Calculated properties

Within r²SCAN+rVV10, SbSe2Tl (space group P21/m, #11) is found to have a bulk modulus of 31 GPa. Within r2SCAN meta-GGA, AuBr2La2N (space group Ibam, #72) is found to have a bulk modulus of 41 GPa. Within r2SCAN meta-GGA, CrTc (space group Pm-3m, #221) is found to have a bulk modulus of 247 GPa. CdCl2 (cadmium chloride) (space group P63mc, #186) was studied in r²SCAN+rVV10, where its bulk modulus equals 23 GPa.